First-principles data

VNb2N3 (Immm)
functional: WC
remark: doubtful: it includes the strain energy of another functional's geometry
formation energy: -1.36 eV per atom

Ba3HfTi2O9 (Pmm2)
functional: PW91
remark: doubtful: it includes the strain energy of another functional's geometry
formation energy: -3.34 eV per atom

Co1 Ni2 Ru1 Si8 (Cm, No. 8)
functional: GGA-PBE
remark: doubtful: it includes the strain energy of another functional's geometry
formation energy: -0.38 eV per atom

Ca1 Ge4 La1 Pd4 (C2/m, No. 12)
functional: GGA-PBE
remark: doubtful: it includes the strain energy of another functional's geometry
formation energy: -0.74 eV per atom

ordered Mg₀.₅Zn₀.₅Se (P3m1, No. 156), P3m1 order with 38% unlike pairs
functional: GGA-PBE
formation energy: -0.97 eV per atom

A15 Ti₃Ir
functional: rSCAN
remark: doubtful: it includes the strain energy of another functional's geometry
formation energy: -0.61 eV per atom

NbSi7C4Ge4 (P3m1)
functional: rev-vdW-DF2
formation energy: 0.16 eV per atom

Ga2CS (P3m1)
functional: rSCAN
formation energy: -0.15 eV per atom